Calculated properties

## P21/m AuAl(010) with 8.1 O atoms per nm², deposited at random and annealed, mean of 2 samples, 160 Å² surface cell, cell with β = 92°
r2SCAN meta-GGA results
remark: not checked against measurements; a wider cell would probably scatter more
k∥-conserving fraction of electron reflection: 0.41
electron interband reflection coefficient: 0.56

## H-adsorbed bcc Mo(110), 1 H atom per simulation cell, surface area per cell: 112 Å²
r2SCAN meta-GGA results
remark: not checked against measurements
k∥-conserving fraction of electron reflection: 0.92
electron interband reflection coefficient: 0.11

## rough (010) surface of MnP-type RhSi with 0.5 ML of self-adatoms on random lattice sites, averaged over 2 independent structures, in-plane cell area 142 Å²
r2SCAN meta-GGA results
remark: not checked against measurements
k∥-conserving fraction of electron reflection: 0.70
electron interband reflection coefficient: 0.52

## bcc W(110) with 7.9 N atoms per nm², deposited at random and annealed, mean of 2 samples, 114 Å² surface cell
r2SCAN meta-GGA results
remark: not checked against measurements
k∥-conserving fraction of electron reflection: 0.39
electron interband reflection coefficient: 0.34

## fcc Rh(110) surface with one O adatom per surface cell, surface area per cell: 123 Å²
r2SCAN meta-GGA results
remark: not checked against measurements
k∥-conserving fraction of electron reflection: 0.78
electron interband reflection coefficient: 0.32

## Al-terminated θ-CuAl2(001) with 16.0 O atoms per nm², deposited at random and annealed, averaged over 2 independent structures, in-plane cell area 144 Å²
r2SCAN meta-GGA results
remark: not checked against measurements
k∥-conserving fraction of electron reflection: 0.50
electron interband reflection coefficient: 0.39

## Si-terminated fluorite NiSi2(111) under a thin melt-quenched TaN layer, 44 added atoms per nm², averaged over 2 structures, slab cut so its surface layer lies 0.78 Å above the subsurface (Ni) layer, lateral cell area 151 Å²
r2SCAN meta-GGA results
remark: not checked against measurements; a learned potential made the layer
k∥-conserving fraction of electron reflection: 0.49
electron interband reflection coefficient: 0.39

## thin melt-quenched TaN film on fcc Ir(100), 44×10¹⁸ atoms/m² layer, arithmetic mean of 2 samples, lateral supercell area 118 Å²
r2SCAN meta-GGA results
remark: not checked against measurements; a learned potential made the layer
k∥-conserving fraction of electron reflection: 0.42
electron interband reflection coefficient: 0.39

## Al-terminated θ-CuAl2(110) under a thin melt-quenched SiO2 layer, layer of 39 atoms per nm², mean of 2 samples, cut with its top layer 1.35 Å above the next (Al) layer, termination variant 1, 163 Å² surface cell
r2SCAN meta-GGA results
remark: not checked against measurements; a learned potential made the layer
k∥-conserving fraction of electron reflection: 0.35
electron interband reflection coefficient: 0.45

## D022 Al3Hf(112) under a thin melt-quenched Al2O3 layer, layer of 52 atoms per nm², mean of 2 samples, 116 Å² surface cell
r2SCAN meta-GGA results
remark: not checked against measurements; a learned potential made the layer
k∥-conserving fraction of electron reflection: 0.40
electron interband reflection coefficient: 0.31

## D513 Ni2Al3(11-20) with 8.1 O atoms per nm², deposited at random and annealed, averaged over 2 independent structures, in-plane cell area 135 Å²
r2SCAN meta-GGA results
remark: not checked against measurements
k∥-conserving fraction of electron reflection: 0.40
electron interband reflection coefficient: 0.56

## O/CoSi2(111) (fluorite, Si-terminated, 4.1 O atoms/nm², random deposition + anneal), ensemble average of 2 samples, bulk truncated with the top layer 0.77 Å above the next (Co) layer, lateral cell area 147 Å²
r2SCAN meta-GGA results
remark: not checked against measurements
k∥-conserving fraction of electron reflection: 0.38
electron interband reflection coefficient: 0.48

## CsCl-structured RhAl(110) with 1 Cl adatom/cell, surface area per cell: 100 Å²
r2SCAN meta-GGA results
remark: not checked against measurements; a wider cell would probably scatter more
k∥-conserving fraction of electron reflection: 0.92
electron interband reflection coefficient: 0.06

## hcp Ru(10-10) roughened by a compact island of about half a monolayer of its own atoms, cut leaving the top layer 0.78 Å over the layer below, lateral cell area 92 Å²
r2SCAN meta-GGA results
remark: not checked against measurements
k∥-conserving fraction of electron reflection: 0.34
electron interband reflection coefficient: 0.61

## melt-quenched MoO2 thin film on bcc Mo(111), 43×10¹⁸ atoms/m² layer, arithmetic mean of 2 samples, lateral supercell area 155 Å²
r2SCAN meta-GGA results
remark: not checked against measurements; a learned potential made the layer
k∥-conserving fraction of electron reflection: 0.34
electron interband reflection coefficient: 0.43

## hcp Ru(11-20) substrate with a thin melt-and-quench Al2O3 coating, 50×10¹⁸ atoms/m² layer, arithmetic mean of 2 samples, lateral supercell area 80 Å²
r2SCAN meta-GGA results
remark: not checked against measurements; a learned potential made the layer
k∥-conserving fraction of electron reflection: 0.56
electron interband reflection coefficient: 0.53

## melt-quenched SiC thin film on MnP-type NiSi(010), 44×10¹⁸ atoms/m² layer, arithmetic mean of 2 samples, lateral supercell area 114 Å²
r2SCAN meta-GGA results
remark: not checked against measurements; a learned potential made the layer
k∥-conserving fraction of electron reflection: 0.34
electron interband reflection coefficient: 0.63

## face-centred cubic copper (110) with 8.3 × 10¹⁸ fluorine atoms per m², deposited randomly and annealed, averaged over 2 independent structures, in-plane cell area 108 Å²
r2SCAN meta-GGA results
remark: not checked against measurements
k∥-conserving fraction of electron reflection: 0.57
electron interband reflection coefficient: 0.00

## melt-quenched Al2O3 thin film on bcc Mo(110), 49×10¹⁸ atoms/m² layer, arithmetic mean of 2 samples, lateral supercell area 112 Å²
r2SCAN meta-GGA results
remark: not checked against measurements; a learned potential made the layer
k∥-conserving fraction of electron reflection: 0.40
electron interband reflection coefficient: 0.37

## fcc Ir(111) with 7.8 N atoms per nm², deposited at random and annealed, mean of 2 samples, 102 Å² surface cell
r2SCAN meta-GGA results
remark: not checked against measurements
k∥-conserving fraction of electron reflection: 0.30
electron interband reflection coefficient: 0.54

## thin melt-quenched Si3N4 film on fcc Cu(110), 51×10¹⁸ atoms/m² layer, arithmetic mean of 2 samples, lateral supercell area 108 Å²
r2SCAN meta-GGA results
remark: not checked against measurements; a learned potential made the layer
k∥-conserving fraction of electron reflection: 0.30
electron interband reflection coefficient: 0.00

## one carbon atom per cell adsorbed on Si-terminated fluorite NiSi2(111), termination whose next layer down is (Ni) at a depth of 0.78 Å, periodic surface cell of 151 Å²
r2SCAN meta-GGA results
remark: not checked against measurements
k∥-conserving fraction of electron reflection: 0.78
electron interband reflection coefficient: 0.31

## Al-terminated θ-CuAl2(001) under a thin melt-quenched TiN layer, 44×10¹⁸ atoms/m² layer, arithmetic mean of 2 samples, lateral supercell area 144 Å²
r2SCAN meta-GGA results
remark: not checked against measurements; a learned potential made the layer; so thin a layer can crystallize, which makes the result depend on the cell
k∥-conserving fraction of electron reflection: 0.70
electron interband reflection coefficient: 0.36

## L10 TiAl(111) with one adsorbed F atom per cell, surface area per cell: 111 Å²
r2SCAN meta-GGA results
remark: not checked against measurements
k∥-conserving fraction of electron reflection: 0.70
electron interband reflection coefficient: 0.04

## single H adatom per surface supercell on the Al-terminated (100) face of CsCl-structured RuAl, surface area per cell: 142 Å²
r2SCAN meta-GGA results
remark: not checked against measurements; a wider cell would probably scatter more
k∥-conserving fraction of electron reflection: 0.98
electron interband reflection coefficient: 0.03

## MnP-structured PdSi(010) with 1 C adatom/cell, surface area per cell: 137 Å²
r2SCAN meta-GGA results
remark: not checked against measurements
k∥-conserving fraction of electron reflection: 0.56
electron interband reflection coefficient: 0.54

## Pnma Rh2Si(010) under a thin melt-quenched SiO2 layer, 37×10¹⁸ atoms/m² layer, arithmetic mean of 2 samples, lateral supercell area 80 Å²
r2SCAN meta-GGA results
remark: not checked against measurements; a learned potential made the layer; a wider cell would probably scatter more
k∥-conserving fraction of electron reflection: 0.67
electron interband reflection coefficient: 0.55

## C54 TiSi2(001) roughened by 0.5 monolayer of its own atoms on random lattice sites, mean of 2 samples, 157 Å² surface cell, with a the shortest axis and c the longest
r2SCAN meta-GGA results
remark: not checked against measurements; the bare face reconstructs in this cell
k∥-conserving fraction of electron reflection: 0.33
electron interband reflection coefficient: 0.51

## MnP-structured NiSi(010) with 1 Al adatom/cell, surface area per cell: 114 Å²
r2SCAN meta-GGA results
remark: not checked against measurements
k∥-conserving fraction of electron reflection: 0.53
electron interband reflection coefficient: 0.52

## bcc Mo(211) under a thin melt-quenched SiO2 layer deposited with about 4 extra O atoms per nm², layer of 43 atoms per nm², mean of 2 samples, 146 Å² surface cell
r2SCAN meta-GGA results
remark: not checked against measurements; a learned potential made the layer
k∥-conserving fraction of electron reflection: 0.37
electron interband reflection coefficient: 0.41

## hcp Ru(10-11) substrate with a thin melt-and-quench TiN coating, 44 at./nm² overlayer, 2-sample average, termination with as-cut d_12 = 0.34 Å, surface cell A = 105 Å²
r2SCAN meta-GGA results
remark: not checked against measurements; a learned potential made the layer; so thin a layer can crystallize, which makes the result depend on the cell
k∥-conserving fraction of electron reflection: 0.33
electron interband reflection coefficient: 0.63

## fcc Cu(111) under a thin melt-quenched TiN layer, layer of 43 atoms per nm², mean of 2 samples, 89 Å² surface cell
r2SCAN meta-GGA results
remark: not checked against measurements; a learned potential made the layer; so thin a layer can crystallize, which makes the result depend on the cell
k∥-conserving fraction of electron reflection: 0.30
electron interband reflection coefficient: 0.00